Compound  Symmetry  Method  Computed band gap [eV]  measured
Mg6GaGe2  P-62m  r2SCAN+rVV10  0.00  -
cadmoindite (cadmium indium sulfide)  -  HSE06 hybrid DFT  2.29  band gap = 2.28 eV (spinel, 300 K, indirect, allowed, optical)
Y6O  Pnma  r2SCAN meta-GGA  0.00  -
hexagonal CsLaO2  P6_3/mmc  r2SCANh  4.11  -
Bi2In2Te5  P-3m1  r2SCAN+rVV10  0.00  -
monoclinic Ag2CuRuO4  P2/m  r2SCAN+U  0.17  -
monoclinic Na3HgF7  Cm  HSE06 hybrid DFT  0.87  -
Ge3Si  P-4m2  HSE06 hybrid DFT  0.91  -
α-germanium telluride  R3m  rev-vdW-DF2  0.54  optical gap = 0.8 eV (crystalline, approximate absorption edge, probably Burstein-shifted above the true gap)
monoclinic Cu2ZnSiTeSe3  Cm  HSE06 hybrid DFT  1.38  -
half-Heusler ScPtSb  F-43m  HSE06 hybrid DFT  0.94  -
monoclinic MgSc2Te4  C2/m  r2SCAN+rVV10  0.84  -
Cu2MgSiSeS3  Pmn21  HSE06 hybrid DFT  2.73  -
BaLaCuTe3  Pnma  DD-RSH-CAM with spin-orbit coupling  1.35  -
CuBeGaSe3  I-42d  HSE06 hybrid DFT  2.15  -
rocksaline MgMoN2  -  HSE06 hybrid DFT  1.24  -